Simulation summary

## Ba₃SrIr₄ in Pm, no. 6
PBEsol results
electronic DOS in a window of about ±0.4 eV centered on the Fermi energy: 0.574 states/eV per atom
enthalpy of mixing ΔH_mix from the Pnma end members BaIr and SrIr: 3.026 meV atom⁻¹

## Ti₂NiB₂ in P4/mbm, no. 127
PBEsol results
electronic DOS in a window of about ±0.4 eV centered on the Fermi energy: 0.610 states/eV per atom